At the r2SCAN+SOC level, orthorhombic BaSrCa2Zn2N4 (space group Amm2) shows an E_mix (ref. SrCaZnN2 and BaCaZnN2, both I4mm) of 13.31 meV atom⁻¹.